Calculated properties

With LAK on r²SCAN geometries, we obtain for an O atom (bonded to 2 In and 1 Ga; 2.83 Å from the defect) at interstitial H (charge +1; as a hydroxyl; nearest metals Ga at 2.5 Å, Ga at 2.6 Å, In at 2.6 Å, In at 2.7 Å and In at 2.7 Å) in a-InGaZnO₄ obtained at a quenching rate of 3 K ps⁻¹ (remark: such values missed their lab check; a learned potential made the glass) a C_Q(¹⁷O) of 3.62 MHz.